DFT results

With DFT-HSE06, we obtain for an O vacancy with added N near the Al2O3/Al0.25Ga0.75N(0001) interface (interface 1 between Al0.25Ga0.75N (Ga face, (0001)) and amorphous Al2O3, 0.8 Å into the Al2O3) (remark: one site in one model; this method missed its lab check) an isotropic N-14 hyperfine coupling of the atom with the most spin (charge state +2) of 28.8 MHz. With DFT-HSE06, we obtain for a Ga vacancy near the SiO2/GaN(1-100) interface (6.2 Å from interface 2 on the GaN side, site with 4 N neighbors) (remark: one site in one model; the defect moves or rebonds away from this site; this method missed its lab check) an isotropic N-14 hyperfine coupling of the atom with the most spin (charge state +2) of 65.3 MHz. With DFT-HSE06, we obtain for an Al vacancy in the interfacial region of pseudomorphic Al0.25Ga0.75N on GaN(0001) (3.5-Å depth in Al0.25Ga0.75N relative to interface 2, where Al0.25Ga0.75N meets the (000-1) N-face of GaN, 4 bonds to N) (remark: one site in one model; the defect moves or rebonds away from this site; this method missed its lab check) an isotropic N-14 hyperfine coupling of the atom with the most spin (charge state +2) of 66.5 MHz. With DFT-HSE06, we obtain for nitrogen on the oxygen site near the interface of a-HfO2 on a-InGaZn4O7 (z = 1.9 Å into a-InGaZn4O7 (z = 0 at interface 2), bonding neighbors: 1 Ga, 1 In, 2 Zn) (remark: one site in one model; this method missed its lab check) an isotropic N-14 hyperfine coupling of the atom with the most spin (charge state +2) of 35.8 MHz. Calculations on a Ga vacancy near the SiO2 interface on both polar faces of Al0.25Ga0.75N (0.8 Å into the Al0.25Ga0.75N from interface 1, the metal face, (0001), of Al0.25Ga0.75N against SiO2, at a site bonded to 3 N + 1 O) with DFT-HSE06 (remark: one site in one model; this method missed its lab check) yield an isotropic N-14 hyperfine coupling of the atom with the most spin (charge state 0) of 33.7 MHz.